{"formula": "ScBi", "sg": "Fm-3m", "xc": "LDA", "density [g/cm³]": 8.293, "mean distance to the nearest neighbour [Å]": 2.940, "lattice constant a [Å]": 5.881, "mean distance from the Bi site to its 6 nearest neighbours [Å]": 2.940, "experiment": "a = 5.95 Å (NaCl type)"}
{"formula": "rocksalt RbF", "sg": "Fm-3m, #225", "case": "biaxial ε∥ = -2%, (110) plane", "xc": "PBE", "density [g/cm³]": 3.752, "mean distance to the nearest neighbour [Å]": 2.814, "shortest distance from Rb to its first shell of neighbours [Å]": 2.814, "longest distance from Rb to its first shell of neighbours [Å]": 2.867, "strain normal to the (110) plane [%]": 1.661, "experiment": "unstrained RbF (rock-salt, Fm-3m): density = 3.74 g/cm³"}